Simulation summary

According to optB88-vdW, Fe3Al (Fm-3m) has a mean atomic volume of 12 A^3/atom.
According to optB88-vdW, GdAl2 (Fd-3m) has a mean atomic volume of 21 A^3/atom.